Computed values

compound  symmetry  theory  speed of sound (shear waves, polycrystal) [km/s]  Debye temperature from elastic wave velocities [K]
CuAgZnSiSTe3  P1  PBEsol  1.978  225.9
ZnInGaTe2Se2  C2  MACE-MPA-0 (machine-learned potential)  1.803  192.0
BaSr3AsSe2I  Pm  B3LYP  2.172  217.3
InGa3Al3N7  R3m  PBEsol  4.315  633.0
In6AlP5As2  R3m  PBEsol  2.595  293.2
ordered Rb0.2Cs0.2K0.6F  Cm  HSE06  2.097  248.8
ordered AlP0.5As0.5  R-3m  PBEsol  3.586  422.0
ordered Ba0.75Ca0.25Si2  R32  HSE06  3.155  359.7
TaTiHf2Nb2Si4  P2/m  PET-OMat-S (machine-learned potential)  3.412  442.4
SrPd2Pt2Ag  Imm2  PET-OMAD-S (machine-learned potential)  2.061  263.0
AcLuSe3  Cmcm  PBEsol  2.051  227.1
ordered Cs2CdSe0.5S1.5  Cm  PBEsol  1.232  126.5